Formula, Symmetry, System, Theory, Remark, Result
Ni-doped Pd(111) (one substitutional Ni in the topmost layer), -, -, RPBE on rescaled rev-vdW-DF2 geometries, "the same calculation in rev-vdW-DF2 missed its lab check on pure metals; magnetic, but relaxed without spin; reference state: magnetic, but relaxed without spin", "E_seg (vs. equivalent site 4.5 Å deep, negative when this site is preferred) 0.22 eV"
an extra Mo atom in amorphous La2O3, -, mean over cells' lowest sites, PBEsol on r2SCAN geometries, not checked against measurements; a learned potential made the glass; charge or spin leaves the guest in some cells; this method may prefer other sites, ε(2+/3+) − Ev 2.50 eV; ε(1+/2+) − Ev 2.60 eV
overall reaction Ni(PF3)4(g) + 2 SiH3CH3(g) = NiSi2(s) + 4 PF3(g) + 2 H2(g) + 2 CH4(g), -, -, RPBE//rev-vdW-DF2, "this method missed its lab check, putting depositions too far uphill", reaction energy without zero-point or thermal corrections -0.15 eV; reaction Gibbs energy at 200 °C with all gaseous species at partial pressures of 1 bar -3.51 eV; reaction Gibbs energy at 300 °C with all gaseous species at partial pressures of 1 bar -4.15 eV; reaction Gibbs energy at 400 °C with all gaseous species at partial pressures of 1 bar -4.79 eV
zinc-blende SiGe, F-43m, "vacancy of Si next to interstitial H, an ordered alloy, charge +1, C3v symmetry", r2SCAN, the cell may be too small, "d(H–Ge) at the defect (64-atom host supercell, 1 k-point) 1.537 Å; net μ_spin 0 Bohr magnetons"
layered hexagonal (held flat) AlN with Ca on 12.5% of the cation sites and Ti on 12.5% of the cation sites, -, "stress-free, one quasi-random Al36Ca6Ti6N48 cell", PBEsol, not checked against measurements, E − Ewz 126.1 meV per formula unit
amorphous InGaO_x (In/Ga = 1/1), -, "Ga atom (neighbours O at 1.83, 1.84, 1.87 and 1.90 Å; H at 1.92 Å; nearest metal Ga at 3.06 Å; 1.92 Å from the defect) at interstitial H (charge 0; as H on metal; nearest metals Ga at 1.9 Å, Ga at 2.5 Å, In at 2.7 Å, Ga at 2.7 Å and In at 2.7 Å)", HSE06 on r2SCAN geometries, a learned potential made the glass; this form is never the stable one in HSE06, s-orbital spin population in the atom's PAW sphere -0.010 electrons; p-orbital spin population in the atom's PAW sphere -0.003 electrons; d-orbital spin population in the atom's PAW sphere 0.018 electrons
interstitial H defect in the near-interface region of a HfO2/SiO2/Si0.75Ge0.25(001) stack with the Si0.75Ge0.25 strained to match Si, -, "0.7 Å into the amorphous SiO2 from interface 4, the lower (001) face of Si0.75Ge0.25 against SiO2, bonded to 1 O at charge +1, bonded to 1 Si at charge -1", HSE06, one site in one model; its depth differs with its charge, "net spin moment of the cell at charge -1 0.00 Bohr magnetons; length of the shortest bond formed by the H atom, with Si, charge state -1 1.461 Å; IAO-based partial atomic charge on H at total charge -1 -0.16 e"
Mo(110)-(2×1) with 0.5 ML of O in threefold hollow sites, -, "Cl atom (bonded to Mo; Cl-Mo 2.23 Å; one of 2 alike) of intact adsorbed MoCl5, areal coverage of 0.89 per square nanometer", RPBE ΔSCF on r2SCAN+rVV10 geometries, "its lab check passed, but had no case like this; partly dissociated, with a bond stretched by over 18%; at best metastable, as a reacted form is lower", chlorine 2p3/2 electron binding energy below the Fermi level after calibration against a single experimental peak 198.34 eV
InGaZnO4 in the amorphous state, -, "O atom (bonded to 1 In and 2 Zn; 2.81 Å from the defect) at an O vacancy holding one H (charge +1; as H on metal; the missing O was bonded to 3 In and 1 Ga; nearest metals In at 2.2 Å, Ga at 2.3 Å, In at 2.3 Å, In at 2.7 Å and Ga at 3.6 Å)", HSE06 on r2SCAN geometries, such values missed their lab check; a learned potential made the glass, nuclear quadrupole coupling constant C_Q of ¹⁷O -3.92 MHz
polar orthorhombic (Pca21) Hf0.5Zr0.5O2, -, "(111) film at -3% biaxial strain, one quasi-random Hf16Zr16O64 cell, uniform polarization reversal with oxygen crossing the cation planes, through Pbcm", PBEsol, the same calculation in r2SCAN+rVV10 missed its lab check; real films switch at far lower fields, "intrinsic coercive field from the maximum slope of the switching path, forward 17.6 MV/cm; homogeneous-switching coercive field from the path's steepest slope, backward 16.0 MV/cm"
gaseous CH3NHCCH, -, 10 Pa in 100 Pa of N2, unimolecular rate theory on ωB97M(2)//PBE0-D3(BJ), the same calculation in ωB97M-V missed its lab check on main-group rates; faster routes may be missing, decadic logarithm of the maximum total rate coefficient for single-step unimolecular decomposition in s⁻¹ at 100 °C -22.5; decadic logarithm of the maximum total rate coefficient for single-step unimolecular decomposition in s⁻¹ at 200 °C -14.1; decadic logarithm of the maximum total rate coefficient for single-step unimolecular decomposition in s⁻¹ at 300 °C -8.7; decadic logarithm of the maximum total rate coefficient for single-step unimolecular decomposition in s⁻¹ at 400 °C -5.1; temperature at which the upper bound on the total single-step unimolecular decomposition rate constant reaches 0.01 s⁻¹ 530 °C
single interstitial In atom in a-SiO2, -, "q = +1, cell-to-cell mean", r2SCAN+rVV10 on r2SCAN geometries, the same calculation in r2SCAN missed its lab check; a learned potential made the glass, "migration energy barrier to a distance of 10 Å, referenced to the lowest site 0.86 eV"
gas-phase DEA channel GaCl(NH3) + e⁻ → GaCl⁻ + NH3, -, -, r2SCAN-D4//ωB97X-D3(BJ), not checked against measurements, thermochemical threshold Eth(0 K) 0.10 eV
bare Co(0001), -, "surface Co atom (bonded to 9 Co, and to C of the adsorbate; level with the adsorbate-free surface's top heavy atom; one of 3 alike) beside the adsorbed product of the step SiMe3* → SiMe2* + Me* (earlier: SiMe3(NMe2) dissociates at its bond to NMe2), coverage 1.19 per nm²", r2SCAN ΔSCF on r2SCAN+rVV10 geometries, "its lab check passed, but had no case like this; the product may have lower forms; about the mean of a spin-split line", XPS chemical shift of Co 2p3/2 from the substrate component -0.08 eV; ΔBE_initial(Co 2p3/2) vs. substrate peak -0.12 eV; final-state contribution to the Co 2p3/2 core-level shift relative to the substrate peak 0.04 eV
the reaction cyclo[CH(O)CHCHCHCHCH]* → CHCHCHCHCHCHO* on Rh(111), -, -, optB88-vdW//rev-vdW-DF2, not checked against measurements, reaction energy at infinite separation of the adsorbed species 0.01 eV
manganese–barium neutral-atom pair in isolation, -, "lowest state identified, atoms colliding head-on, vs. initial relative kinetic energy", scalar-relativistic MP2, "not checked against measurements; less sure, as one determinant describes the pair poorly", classical turning point at 3 eV 2.257 Å